Task: estimate the r²SCAN result for an O atom (bonded to 1 Ga and 2 Zn; 2.91 Å from the defect) at an O vacancy holding two H (charge 0; as two H on metals; the missing O was bonded to 2 In and 1 Zn; nearest metals In at 2.0 Å, Zn at 2.1 Å, In at 2.1 Å, Zn at 3.6 Å and Zn at 3.6 Å) in a-InGaZnO4 at a low density of 5.53 g/cm³ (remark: such values missed their lab check; a learned potential made the glass).
Answer: quadrupole coupling C_Q of ¹⁷O 5.11 MHz and field-gradient asymmetry η 0.55